Task: estimate the r2SCAN meta-GGA result for CsRbTl2BrCl5 (space group Imm2) (remark: doubtful: it includes the strain energy of another functional's geometry).
Answer: mixing energy relative to Cs2Tl2BrCl5 and Rb2Tl2BrCl5 in the I4mm structure 0.189 meV atom⁻¹